Simulation summary

Calculations on Ti2PoO6 (space group Pbcn) (gap: HSE06, wavelength: 589, thickness: 500) with r²SCAN with independent particles and HSE06's gap yield a spread in the absorption edge across light polarizations of 0.08 eV, an α(589 nm) of 0.00 per μm, a theoretical maximum solar cell efficiency for a film 500 nm thick of 0.0 %, an IPA optical dielectric constant of 6.21 and a ν$_d$ of 17.2.